Calculated properties

HSE06 gives Ca4Sb2S [I-42d] (-0.5% biaxial strain in the (001) plane) a calculated smallest direct gap of 1.694 eV, an energy relative to the unstrained cell of 0.500 meV/atom and a mean in-plane stress, positive in tension of -0.500 GPa.
HSE06 predicts that BiCaSe2Br [C2/m, No. 12] ((001)-plane biaxial strain: +1.5%, cell clamped out of plane) has a calculated band gap of 2.20 eV.
WC predicts that Hg3Cd3SSe5 [P3m1, No. 156] (remark: doubtful: it includes the strain energy of another functional's geometry) has a formation energy of -0.36 eV/atom.
HSE06 predicts that VCr2CdO6 [R3, No. 146] (R3-ordered, unlike-pair fraction 12%) has a net magnetic moment of 0.70 μB/atom.
r2SCAN gives ordered Sr0.5Ca0.5CuF4 [I422, No. 97] a net magnetic moment of 0.17 μB/atom.
PBEsol gives MgZn2Se3 [I-4m2] a volume of 23.6 Å³/atom.
BLYP gives Ti2Al2O7 [Fd-3m, No. 227] a calculated smallest direct gap of 0.705 eV.
optPBE-vdW gives MoV4 [R-3m, No. 166] a volume of 13.9 Å³/atom.
B1WC gives Ba2SrCaP2O [Cmme] (remark: doubtful: it includes the strain energy of another functional's geometry) an energy relative to the Immm order of -8.098 meV/atom.
r2SCAN gives RbCdInI4Br2 [C2] (+1.5% biaxial strain in the (001) plane) an energy relative to the unstrained cell of 1.479 meV/atom and a mean in-plane stress, positive in tension of 0.399 GPa.
PBEsol gives V2MgO5 [Cmcm, No. 63] (+3.38% [001]/[100] shear strain) a largest spin moment on one atom of 0.983 μB, an energy relative to the unstrained cell of 3.481 meV/atom and a shear stress of 2.618 GPa.
HSE06 gives Cs4Ag2PBi [Amm2, No. 38] a calculated smallest direct gap of 1.500 eV and a median energy of the optical transitions of 3.775 eV.